First-principles data

Sc3P (Pnma); rev-vdW-DF2 (remark: not checked against measurements); enthalpy of formation (from solid Sc and black phosphorus): -0.85 eV atom⁻¹
orthorhombic B4V3 (Immm, No. 71); optB88-vdW//rev-vdW-DF2 (remark: not checked against measurements); enthalpy of formation: -0.79 eV atom⁻¹ [expt.: formation enthalpy = -486.6 kJ/mol (298 K)]
hexagonal AlCTa2 (P6_3/mmc, No. 194); r2SCAN+rVV10 on rescaled r2SCAN geometries; enthalpy of formation: -0.61 eV atom⁻¹
tetragonal Al2Ti (I4_1/amd, No. 141); r2SCAN+rVV10//rev-vdW-DF2; enthalpy of formation: -0.48 eV atom⁻¹
orthorhombic B6Nb5 (Cmmm, No. 65); r2SCAN+rVV10//rev-vdW-DF2 (remark: not checked against measurements); enthalpy of formation: -0.86 eV atom⁻¹
orthorhombic tricobalt boride (Co3B) (Pnma, No. 62); optB88-vdW//rev-vdW-DF2 (remark: not checked against measurements; a lower electronic state may exist); enthalpy of formation: -0.16 eV atom⁻¹
tetragonal pentaniobium trisilicide (Nb5Si3) (I4/mcm, No. 140); RPBE//rev-vdW-DF2; enthalpy of formation: -0.68 eV atom⁻¹ [expt.: formation enthalpy = -485.3 kJ/mol, or -0.6287 eV/atom (298 K)]
RuB (P-6m2); rev-vdW-DF2 (remark: not checked against measurements); enthalpy of formation: -0.32 eV atom⁻¹
CdCl2-type CoCl2 (R-3m); optB88-vdW//rev-vdW-DF2 (remark: not checked against measurements; open d shells are described poorly without a U); enthalpy of formation: -0.81 eV atom⁻¹ [expt.: formation enthalpy = -313 kJ/mol, or -1.08 eV/atom (CdCl2 type)]
cubic vanadium carbide (VC) (Fm-3m, No. 225); r2SCAN+rVV10 on rescaled r2SCAN geometries (remark: run without spin, though r2SCAN would give the crystal moments); enthalpy of formation: -0.59 eV atom⁻¹ [expt.: formation enthalpy = -100.9 kJ/mol, or -0.5229 eV/atom (NaCl type)]
monoclinic molybdenum dibromide dioxide (MoO2Br2) (Cc, No. 9); r2SCAN+rVV10//rev-vdW-DF2 (remark: not checked against measurements; has imaginary modes); enthalpy of formation (from solid Mo and O₂ gas and Br₂ gas): -1.55 eV atom⁻¹
monoclinic molybdenum dichloride dioxide (MoO2Cl2) (Cc, No. 9); RPBE//rev-vdW-DF2 (remark: not checked against measurements; has imaginary modes); enthalpy of formation (from solid Mo and O₂ gas and Cl₂ gas): -1.39 eV atom⁻¹